First-principles data

At the BEEF-vdW on rev-vdW-DF2 geometries level, an ordered monolayer of the carboxylic acid C12H22O2 (R-COOH → RCOO* + H*, R = undec-10-enyl, H* on a surface anion) on anatase-type TiO2 with a clean exposed (101) plane (remark: not checked against measurements; a small difference, which magnifies errors) shows a grafting energy per additional molecule between grafting densities of 2.58 and 3.45 nm⁻² (negative = favourable) of -2.0 eV and a grafting energy per additional molecule between grafting densities of 3.45 and 5.17 nm⁻² (negative = favourable) of -0.7 eV.

At the PBEsol on r²SCAN geometries level, Ti migration by the vacancy mechanism in V2N (P-31m) (on V's site, paired with a vacancy of V) (remark: the same calculation in r2SCAN missed its lab check; a lower path may be missing) shows an activation energy of diffusion at a fixed vacancy concentration of 2.65 eV.

At the r2SCAN meta-GGA level, an O atom (bonded to 3 In and 1 Zn; 3.77 Å from the defect) at an O vacancy holding one H (charge -1; as H on metal; the missing O was bonded to 2 In and 2 Zn; nearest metals Zn at 1.8 Å, Zn at 1.9 Å, In at 2.4 Å, In at 3.1 Å and Zn at 3.5 Å) in a-InGaZnO (In:Ga:Zn = 2:1:3) (remark: such values missed their lab check; a learned potential made the glass; the structure isn't a minimum in HSE06; it may ionize in a larger cell; metals trap two of the electrons, and in HSE06 such forms are almost never as stable as charge +1) shows a C_Q(¹⁷O) of 2.65 MHz and a η (EFG) of 0.17.

According to transition-state theory on r²SCAN+rVV10, the reaction W-O + H2O → W-OH + H-O of one molecule with one W-O bond in glassy WO3 (attack on W bonded to 6 O, cleaving one typical 1.94 Å bond to O that bridges 2 W at 121°) (remark: not checked against measurements; a learned potential made the glass; other bonds change too; its cells are open ones, with large voids; the search is unsure in glasses with a metal; the highest of 2 saddles; rough, as the saddle's unstable mode wasn't resolved; a higher saddle may lie on the way; no tunnelling or back reaction) has a common logarithm of the rate per bond in s⁻¹ at sorption equilibrium with 1 bar of gas at 400 °C of 0.1 and a common logarithm of the rate per bond in s⁻¹ at sorption equilibrium with 1 bar of gas at 900 °C of 2.1.

According to DD-PBE0 on HSE06 geometries, the P_Si–Zr_Si pair in quartz (SiO2) (#154) (charge 0, spin 1/2, about C1 symmetry, nucleus: O with 1 P at 1.60 Å and 1 Si at 1.63 Å, 1.6 Å from the atom with the most spin) (remark: this charge is never the stable one) has an a_iso(¹⁷O) of -38.3 MHz, an electron–nuclear dipolar coupling constant T for ¹⁷O (A∥ = A_iso + 2T) of -5.50 MHz, a C_Q(¹⁷O) of -7.42 MHz and a Voronoi spin population of the atom of 0.034 electrons.

According to rev-vdW-DF2, the reaction Co(tmeda)Cl2* → Co(CH3N(CH2)CH2CH2N(CH3)CH3)Cl2* + H* on Si-terminated CoSi2(111) precovered with 5.4 CH3 per nm² (1.49 nm² cell, tmeda: tetramethylethylenediamine) (remark: this method missed its lab check on clean surfaces' barriers; the surface itself rearranges) has a barrier height from the adsorbed reactant to the transition state of 1.41 eV and a transition-state destabilisation relative to the clean surface, both energies referenced to the gas (positive = less stable) of 0.32 eV.

At the r2SCAN meta-GGA level, a recoiling Al atom in AlF3 (α-AlF3 structure, bonded to 6 F, 176-atom cell at 0 K, kicked about 3° off [0001], 52° from pointing at a bonded neighbour, on a line that passes 1.4 Å from the F atom 1.1 Å ahead, one trajectory after a recoil of 9.09 eV) (remark: not checked against measurements) shows a stored defect energy after relaxation of 5.38 eV.

According to rev-vdW-DF2, solid Ce2(OtBu)8 (molecular crystal, space group P21/c, Z = 2 in the primitive cell) has an average Ce-O bond distance of 2.221 angstrom, an average Ce-Ce separation across bridges of 3.845 angstrom, a shortest intermolecular hydrogen–hydrogen contact distance of 2.28 angstrom, a shortest non-bonded C...H distance between molecules of 2.87 angstrom and a shortest intermolecular carbon–carbon contact distance of 3.62 angstrom.

According to RPBE on PBEsol geometries, Pd substituting for W at a ⟨100⟩ edge dislocation in W (#229) (dislocation with b = ⟨100⟩ lying along ⟨011⟩ in the (011) slip plane, defect–image distance 8.9 Å along the line) (remark: the same calculation in r2SCAN missed its lab check) has a defect–dislocation interaction energy, with attraction counted as positive of 1.59 eV.

At the rev-vdW-DF2 level, an ordered monolayer of the thiol C11H22S (R-SH → RS* + ½ H2, R = undec-10-enyl) on bare Rh(111) (5.36 molecules per nm², 1 per cell) shows a number of gauche defects in the tails of 0 per cell, an average number of molecule–surface bonds of 3 per molecule and an average S–Rh bond length (molecule–surface) of 2.45 angstrom.

According to optB88-vdW//rev-vdW-DF2, Al(C2H5)3 adsorbed on Al-terminated RuAl(100) precovered with 1.9 dmbd per nm² (1.61 nm² cell, dmbd: 2,3-dimethylbutadiene) (remark: the same calculation in rev-vdW-DF2 missed its lab check on clean surfaces) has a binding energy to the surface (negative if bound) of -1.05 eV.

According to PBEsol on HSE06 geometries, Ca_i in Si (charge 0, spin 1, about C3v symmetry, nucleus: Si with 4 Si at 2.35 to 2.36 Å, 5.97 Å from the atom with the most spin, mean of 6 alike) (remark: probably depends on the cell's size; the isotropic part lacks core polarization) has an A_iso(²⁹Si) of -11.0 MHz and a silicon-29 dipolar hyperfine coupling constant (A∥ − A_iso)/2 of -0.20 MHz.

According to G0W0@ωB97X-D3(BJ)//ωB97X-D3(BJ), gaseous P(tBu)Cl2 (name: (tert-butyl)dichlorophosphine) has an ionization energy of occupied level 1, counted from the highest, degenerate levels grouped of 9.5 eV, an ionization energy of occupied level 2, counted from the highest, degenerate levels grouped of 11.4 eV, an ionization energy of occupied level 3, counted from the highest, degenerate levels grouped of 11.8 eV, an ionization energy of occupied level 4, counted from the highest, degenerate levels grouped of 12.4 eV, an ionization energy of occupied level 5, counted from the highest, degenerate levels grouped of 12.7 eV and an ionization energy of occupied level 6, counted from the highest, degenerate levels grouped of 13.1 eV.

At the HSE06 hybrid DFT level, Pt_Ge in rutile GeO2 (charge +1, spin 1/2, about D2h symmetry, nucleus: Ge with 6 O at 1.85 to 1.92 Å, 3.48 Å from the atom with the most spin, mean of 4 alike) (remark: the isotropic part lacks core polarization) shows an isotropic hyperfine coupling A_iso of the ⁷³Ge nucleus of 2.06 MHz and a b(⁷³Ge) (hyperfine tensor with A∥ = a + 2b) of -0.05 MHz.

At the PBEsol ΔSCF on HSE06 geometries level, a Zn atom (bonded to 2 O at 1.91 to 1.93 Å and 1 N at 1.92 Å; bonded to the added N; 1.0 Å into the amorphous InGaZnO4 from the interface) at an O vacancy with 2 N in place of 2 O beside it (charge 0; 2.6 Å into the amorphous InGaZnO4 from the interface) in a stack of a-SiO2/a-InGaZnO4 stack (model 2) (remark: atoms' shifts narrowly missed their lab check; one small model of the interface; includes a wider rearrangement of the stack; atoms move off their sites) shows a Zn 2p XPS peak shift toward higher binding energy from the average position inside the amorphous InGaZnO4 before the defect is introduced of 0.03 eV, an initial-state contribution to the Zn 2p core-level shift relative to the mean line position inside defect-free amorphous InGaZnO4 of 0.14 eV and a ΔBE(Zn 2p), final-state component, w.r.t. avg. BE inside defect-free a-InGaZnO4 of -0.11 eV.

At the HSE06 hybrid DFT level, the F_O–Si_Hf pair in HfSiO4 (#141) (charge 0, spin 1/2, about C1 symmetry, nucleus: Hf with 8 O at 2.05 to 2.30 Å, 3.17 Å from the atom with the most spin) (remark: the isotropic part lacks core polarization) shows a smallest-magnitude principal value of the ¹⁷⁷Hf hyperfine tensor of 1.65 MHz, a principal component of A(¹⁷⁷Hf) with the second-largest magnitude of 1.96 MHz and a ¹⁷⁷Hf HFC principal value A_ii (greatest in magnitude) of 2.34 MHz.

At the r²SCAN+rVV10 level, the reaction Ni(C2H5)2* → Ni(C2H5)2(g) at the added Ni atom (originally bonded to 4 Cl) on NiCl2(10-14) plus one NiCl2 unit (surface unit cell of 1.44 nm²) (remark: not checked against measurements) shows an energy to desorb the etch product of 1.56 eV.

According to ωB97M-V/SMD//B3LYP-D4 with no outer waters, [Cr(H2PO4)2(H2O)4]+ in water (octahedral, quartet, ligand bound by 2 phosphoryl O, protonated at phosphoryl O ×4; ligand, in any protonation state: phosphate) has an IAO partial charge of Cr of 1.56 e, an avg. IAO charge on a bound H2PO4 ligand of -0.62 e, a mean q_IAO per H₂O ligand of 0.17 e, a most positive IAO partial charge among the hydrogen atoms of 0.450 e and a spin population ρ_s(Cr) of 2.92.

At the rev-vdW-DF2 level, an ordered monolayer of the phosphonic acid C8H19O3P (R-PO(OH)2 → RPO3H* + H*, R = octyl, H* on a surface anion) on bare tetragonal SrTiO3(001), TiO2-ended (molecular coverage 2.2 nm⁻², 2 per periodic cell) (remark: this kind of calculation missed its lab check) shows a film thickness from the topmost atom of the uncoated substrate to the topmost atom of the monolayer, ignoring hydrogen of 9.0 angstrom.

According to r²SCAN+rVV10, isolated Mg(ads) at step B (triangular microfacet) of Pt(111) (remark: this method missed its lab check on barriers; the slab's magnetism may be an artefact) has an upper-terrace diffusion barrier (hopping) of 0.147 eV, a migration barrier along the step bottom, by hopping of 0.231 eV, a hopping barrier for interlayer transport down the step, measured from the upper-edge site of 0.512 eV, an Ehrlich–Schwoebel barrier for hopping (step-descent saddle energy minus terrace saddle energy) of 0.455 eV, a step-down diffusion barrier via atomic exchange, relative to the upper-edge site of 0.755 eV and a saddle-point energy for step descent by exchange relative to the terrace-diffusion saddle point of 0.697 eV.

According to r2SCAN meta-GGA, diffusion of the O vacancy along the (01-12) twin boundary in corundum Al2O3 (with charge 0) (remark: this method missed its lab check; not relaxed in its magnetic state) has an E_m along [01-1-1] of 3.40 eV, a lowest activation energy for migration along the boundary minus that in the bulk of -1.23 eV and a migration barrier in the easiest direction minus the bulk's, plus the segregation energy of -1.35 eV.

According to ωB97M-V/SMD//B3LYP-D4, the intermediate in the aqueous cleavage of the Si-C bond of Si(OH)2F-CH3 (a cluster model of a low-k organosilicate) by OH⁻ with N(CH3)4⁺ (3 further explicit waters, etchant at 1 mol/L, its parts already together, associative path; at this point: adduct) has a Wiberg bond order (WBO) of the silicon–carbon bond to the leaving group of 0.75, an IAO-derived charge of the silicon center of 1.81 e and an IAO partial charge of the leaving carbon atom of -0.93 e.

At the r2SCAN meta-GGA level, an unsupported 1.17-nm-thick nanosheet with (110) faces, made of Nb (#229) (5 atomic layers thick, top surface covered by an ordered fluorine overlayer at 6.4 atoms nm⁻², T = 300 K, current ∥ [001]) (remark: not checked against measurements) shows a ballistic-limit G/W of 21.4 G₀/nm, a Sharvin conductance per unit cross section G_Sh/A of 1.41 ×10¹⁵ S/m², a (G_bal/A)/(G_bal/A)_bulk of 0.740, a fraction of bulk conductivity at the same constant scattering time of 0.612 and a fraction of the adsorbate-free film's ballistic conductance along the same lattice direction of 0.857.

According to HSE06 ΔSCF on r²SCAN geometries, the Si_C–Si_C pair in 4H-SiC (4H polytype, charge +2, on the C site with 4 Si at 1.88 to 1.90 Å, atom: Si with 5 Si at 2.18 to 2.55 Å, part of the defect) (remark: such values missed their lab check; the frozen core may make Si's shifts 10 to 20% too large) has a ΔE_B(Si 2p) relative to the perfect-crystal Si site average of -0.89 eV.

According to r2SCAN meta-GGA, an O atom (bonded to 2 In and 1 Ga; 3.63 Å from the defect) at interstitial H (charge -1; as a hydroxyl; nearest metals In at 2.5 Å, In at 2.6 Å, Zn at 2.6 Å, Zn at 2.7 Å and Zn at 2.7 Å) in a-InGaZnO (In:Ga:Zn = 3:1:2) (remark: such values missed their lab check; a learned potential made the glass; metals trap two of the electrons, and in HSE06 such forms are almost never as stable as charge +1; includes a lasting rearrangement of the glass) has a C_Q(¹⁷O) of 4.99 MHz and a η (EFG) of 0.62.

According to LAK on r²SCAN geometries, an O atom (bonded to 3 Ga; 3.76 Å from the defect) at an O vacancy holding one H (charge +1; as H on metal; the missing O was bonded to 1 In and 2 Ga; nearest metals Ga at 1.9 Å, In at 2.3 Å, Ga at 2.8 Å, In at 3.5 Å and In at 3.6 Å) in amorphous In-Ga oxide (In:Ga = 1:1) (remark: such values missed their lab check; a learned potential made the glass) has a C_Q(¹⁷O) of 4.51 MHz.

According to ωB97M-V/SMD//B3LYP-D4, the aqueous cleavage of the Si-Sb bond of SiF3-SbH2 (a cluster model of antimony-doped silicon) by OH⁻ (3 further explicit waters, etchant at 1 mol/L, associative path) (remark: this method missed its lab check; no saddle was found, so a constrained structure stands in for it) has an electronic energy of the first transition state (Si–O bond formation with hydrogen transfer) with respect to the isolated reactants of -20.9 kJ/mol.

At the r²SCAN+rVV10//rev-vdW-DF2 level, the reaction Ru(EtCp)2* + H* → Ru(EtCp)* + EtCpH* on Ru(10-11) (EtCpH: 1-ethylcyclopentadiene) (remark: this method puts whole depositions too far uphill) shows a ΔE_rxn (species adsorbed separately) of -2.51 eV.

According to PBEsol on rescaled r²SCAN geometries, the V_Nb–F complex in Nb4N3 (#139) (lowest-energy Nb site, F coordinated by 5 Nb and 12 N, vacancy formation energy included, F referenced to F2 gas and Nb to the pure element) (remark: not checked against measurements) has a solution energy without ZPE correction of -0.70 eV and a solution energy E_sol with r²SCAN ZPE of -0.69 eV.

According to rev-vdW-DF2//r²SCAN+rVV10, the reaction SiH3* → SiH2* + H* (further dissociation; following SiH3(NiPr2) → SiH3* + NiPr2*; the grafted Si is bonded to one O of the surface) on bare monoclinic HfO2(-111) (1.31 nm² surface cell) (remark: not checked against measurements) has an activation energy E_a of 0.83 eV and an energy barrier in the reverse direction of 0.09 eV.

According to DFT (PBEsol), Mo3Si (Pm-3n) (Cr3Si-type structure, in shear on (001) along [010], other stresses relaxed) has a true shear stress at a shear strain of 21% of 20.3 GPa, a true shear stress at a shear strain of 24.5% of 21.8 GPa and a true shear stress at a shear strain of 28% of 23.0 GPa.

At the r2SCAN meta-GGA level, Br migration by the interstitial mechanism in TiAl (P4/mmm) (at the highest saddle for diffusion in three dimensions, Br next to 3 Al and 3 Ti, host Al/Ti displaced off the lattice sites) (remark: run without spin, though r2SCAN would give the crystal moments) shows a minimum Br-Al distance of 2.22 angstrom, a minimum Br-Ti distance of 2.25 angstrom, an off-centre distance of bromine from the closest ideal titanium site (vacated) of 1.41 angstrom, a d(Br–nearest vacant Al site) of 1.4 angstrom and a jump length λ of the bromine atom of 1.61 angstrom.